Rb$_2$TlBr$_3$ (Immm), (001)-oriented surface, 21.5 Å film / r²SCAN / ionization energy: 5.02 eV
LuScO3 (P63/mmc) / SevenNet-l3i5+D3(BJ) (machine-learned potential) / formation energy: -3.65 eV per atom
La$_2$Rh$_2$Pd (Immm) / GGA-PBEsol / elastic Debye temperature: 177.5 K
TaCu2Al (P4/mmm), neutral Al-on-Cu antisite, 32-atom cell, from the pure elements / SOGGA11 (remark: doubtful: it includes the strain energy of another functional's geometry) / formation energy: 0.16 eV
In3Al2N2P3 (Imm2), (010) surface, 7.7 Å film / r2SCAN+rVV10 / ionization energy: 4.96 eV
α-PbO2-type GeO$_2$, Ge-site Mg (Mg$_{\mathrm{Ge}}$), 1 in 8 / GGA-PBEsol / net spin moment of the cell: 2 μB / largest spin moment on one atom: 0.204 μB
SiSe$_2$ (P2$_1$/c), Si-site Nb (Nb$_{\mathrm{Si}}$) (site 2 of 2), 1 in 8 / HSE06+D3 / calculated widest gap near the Fermi level: 1.571 eV / calculated gap between filled and empty levels: 1.571 eV / net spin moment of the cell: 1 μB / largest spin moment on one atom: 0.770 μB; vs lab value: undoped SiSe2 (phase not stated): band gap 2.4 eV
CrRu$_5$Si$_4$ (P4/mmm) / OFR2 (remark: not the ground state) / magnetic moment: 0.24 μB per atom
rhombohedral RbK2LaBr6 (No. 146), Y_{La} center, 1 of 4 replaced / HSE / calculated widest gap near the Fermi level: 5.822 eV / calculated gap between filled and empty levels: 5.822 eV
MgZnF2 (R-3m) / r2SCAN+SOC / density of states within about 0.4 eV of the Fermi level: 0.129 states/eV per atom
ordered Zr$_{0.375}$Ti$_{0.625}$N (R$\bar{3}$m) / r2SCAN-L / density of states within about 0.4 eV of the Fermi level: 0.409 states/eV per atom
InAl$_2$Sb$_3$ (C2) / HSE / calculated band gap: 1.54 eV
HfCoSi3 (Cmmm) / PET-OMat-S (machine-learned potential) / volume: 14.8 Å³ per atom
Mn$_3$V$_2$PtC$_2$ (Cm) / MACE-MPA-0 (machine-learned potential) / elastic Debye temperature: 452.8 K
W$_2$S$_2$SeTe (Cm), 2D sheet, 2 layers / rev-vdW-DF2 / hole mass (harmonic mean over directions): 2.207 m_e
Ta$_4$W$_8$PS$_{19}$Se$_4$ (P1) / r²SCAN / density of states within about 0.4 eV of the Fermi level: 0.384 states/eV per atom
InAl$_3$PAs$_3$ (R3m), In-site Ti (Ti$_{\mathrm{In}}$), 1 in 4 / HSE / calculated widest gap near the Fermi level: 0.937 eV / calculated gap between filled and empty levels: 0.000 eV / net spin moment of the cell: 1 μB / largest spin moment on one atom: 0.814 μB
BaMnFeP$_2$, thin (100)-oriented layer, about 8 Å thick, with V for the outermost Mn / GGA-PBEsol / density of states within about 0.2 eV of the Fermi level: 0.715 states/eV per atom / spin polarisation near the Fermi level: -20.76 % / largest spin moment on one atom: 1.879 μB
ZrSnTe4 (Imma), (110) surface, 8.4 Å film / r²SCAN / surface energy: 0.20 J/m²
Rh3PtAl4 (Pmmm) / r²SCAN / density: 9.388 g/cm³ / mean distance to the nearest neighbour: 2.585 Å / mean distance from Rh to its 14 nearest neighbours: 2.775 Å
GdSI, S-site Bi (Bi$_{\mathrm{S}}$) in a sheet, 1 in 12 / HSE (remark: doubtful: the run may have ended in a false, metastable or unconverged electronic or spin state) / net spin moment of the cell: 85 μB
ordered SnS$_{1.5}$Te$_{0.5}$ (P3m1) / r2SCAN+D3(BJ) / density of states within about 0.4 eV of the Fermi level: 0.195 states/eV per atom
CuIn$_2$AsTe$_2$ (I$\bar{4}$m2), (100)-oriented surface, 4.4 Å film / HSE / electron affinity: 3.75 eV
CdZn2S2Te (P3m1), neutral Li interstitial, 24-atom cell, from the pure elements / HSE (remark: doubtful: it includes the strain energy of another functional's geometry) / formation energy: 0.53 eV